Simulation summary

fcc Rh Σ9 (114)[1-10] symmetrical tilt grain boundary with W impurity, substituting for Rh 0.7 Å from the boundary plane, one solute atom per 1.23 nm²; DFT-r2SCAN (remark: this method missed its lab check); segregation energy from substitutional solution in bulk rhodium (negative when the solute is bound): 0.01 eV